First-principles data

tetragonal TlSbO2 in P4mm, under -2.25% of biaxial strain in the (001) plane (on the ordered crystal's own axes); rev-vdW-DF2; lattice parameter a: 3.715 angstrom
Y3Pd4 in R-3, Au substituting for Pd (site 2 of 3), 1 in 16; r²SCAN; substitutional energy: 0.15 eV